Calculated properties

r2SCAN with half a core hole run on amorphous Ga-Zn-O with Ga:Zn = 1:5, O atom (neighbours Ga at 1.83 Å (which has 4 O), Zn at 2.00 Å (4 O), Zn at 2.01 Å (4 O), Zn at 2.30 Å (5 O)), defect-free, quenched sample 1, 1 eV broadening, energy scale calibrated to ZnO's measured peak (remark: not checked against measurements; a learned potential made the glass) finished: absolute height of the 1st of 2 peaks in the oxygen K-edge absorption spectrum = 1.30 Mb, σ_abs at O K-edge peak 2 of 2 = 1.04 Mb